Computed values

Sr2PdZn5 (P21/m), nickel on the zinc site (NiZn) (3-fold site), sublattice concentration 1/20 by DFT-HSE06 => substitution energy E_sub 0.70 eV
Ga6AlP4As3 (Imm2), silicon on the phosphorus site (SiP) (site 2 of 4), sublattice concentration 1/8 by DFT-r2SCAN => substitution energy E_sub 1.86 eV
TaWMo2Se8 (P-6m2), chromium on the molybdenum site (CrMo), sublattice concentration 1/6 by DFT-PBEsol (remark: doubtful: it includes the strain energy of another functional's geometry) => substitution energy E_sub 0.81 eV
HfVS2Se2, In substituting for V in a sheet, 1 in 6 by SevenNet-0 (machine-learned potential) => substitution energy E_sub 0.85 eV
MnGaGe (P4/nmm), Ti substituting for Mn, 1 in 8 by DFT-PBEsol => substitution energy E_sub -0.54 eV
FeCu4S4 (I-42m), manganese on the iron site (MnFe), sublattice concentration 1/4 by PET-OMat-S (machine-learned potential) => substitution energy E_sub -0.63 eV
YIrAl4Si2 (P4/mmm), palladium on the iridium site (PdIr), sublattice concentration 1/4 by MS-PBEl (remark: doubtful: it includes the strain energy of another functional's geometry) => substitution energy E_sub 0.68 eV
CdZn3S4 (P-4m2), Sb substituting for Zn (site 1 of 2), 1 in 12 by DFT-HSE06 (remark: doubtful: it includes the strain energy of another functional's geometry) => substitution energy E_sub 3.93 eV